{"formula": "orthorhombic osmium diboride", "xc": "PBE", "DOS within ~0.2 eV of EF [states/eV per atom]": 0.205}
{"formula": "CuAl", "case": "(110) film, about 10 Å thick, with Bi for the outermost Al", "xc": "PBEsol", "DOS within ~0.2 eV of EF [states/eV per atom]": 0.396}
{"formula": "GeSiCSn", "sg": "R3m", "case": "(11-20) surface, 9.4 Å film", "xc": "PBE", "DOS within ~0.2 eV of EF [states/eV per atom]": 0.329}
{"formula": "molybdenum mononitride", "sg": "P6₃/mmc", "xc": "LDA", "DOS within ~0.2 eV of EF [states/eV per atom]": 0.371}
{"formula": "manganese(II) oxide", "case": "(110) film, t ≈ 9 Å, outermost Mn atoms replaced with Co", "xc": "PBEsol", "DOS within ~0.2 eV of EF [states/eV per atom]": 0.692, "near-EF spin polarization [%]": 9.16, "max. atomic spin moment ms [μB]": 4.215}
{"formula": "Ir4Pd", "sg": "C2/m", "case": "(100) surface, 11.9 Å film", "xc": "r2SCAN", "DOS within ~0.2 eV of EF [states/eV per atom]": 1.121}
{"formula": "TaWMoP3", "sg": "Amm2", "case": "(010) surface, 8.1 Å film", "xc": "r2SCAN", "DOS within ~0.2 eV of EF [states/eV per atom]": 0.692}
{"formula": "Ga₂Dy", "sg": "P6/mmm", "xc": "PBE", "DOS within ~0.2 eV of EF [states/eV per atom]": 3.651, "⟨vF⟩ [10⁵ m/s]": 0.857, "near-EF spin polarization [%]": -87.13, "max. atomic spin moment ms [μB]": 4.610, "expt.": "ordered moment = 7.5 μB (for Dy, 4.2 K)"}